{"formula": "Si2CN4", "sg": "Aea2", "case": "Nb_Si defect", "xc": "DD-RSH-CAM", "shortest Nb–N separation, defect charge +1 [Å]": 1.89, "displacement of Nb from the lattice site in charge state +1 [Å]": 0.12, "shortest Nb–N separation, defect charge 0 [Å]": 1.96, "displacement of Nb from the lattice site in charge state 0 [Å]": 0.23, "shortest Nb–N separation, defect charge -1 [Å]": 2.04, "displacement of Nb from the lattice site in charge state -1 [Å]": 0.37}